At the PBE0-D3(BJ)//ωB97X-D3(BJ) level, dissociative electron ionisation of an isolated ZrF₂Cl molecule giving neutral ZrFCl, F⁺ and 2 outgoing electrons (remark: not checked against measurements) shows a thermochemical threshold energy at 0 K of 24.17 eV.
At the CCSD(T)//ωB97X-D3(BJ) level, the gas-phase dissociative ionization e⁻ + HfBr(NMe2) → HfBr⁺ + NMe2 + 2 e⁻ (remark: not checked against measurements; the spin-orbit correction may lower a closed shell slightly too much) shows a thermochemical threshold energy at 0 K of 11.22 eV.